Calculated properties

1. cubic calcium fluoride, Si<sub>F</sub>: HSE06 hybrid DFT shortest Si–Ca separation, defect charge -2 2.55 Å, distance of the Si atom from the lattice site, charge -2 1.05 Å, shortest Si–Ca separation, defect charge -3 2.62 Å, distance of the Si atom from the lattice site, charge -3 1.06 Å